Computed values

V2Nb2CN (P3m1) by DFT-PBEsol (remark: without LO-TO splitting) => highest-frequency Γ mode without LO–TO splitting 661 cm-1
Ti3Ru2Zn (P4/mmm) by DFT-PBEsol => lowest zone-center optical phonon frequency (negative if imaginary) 111.1 cm-1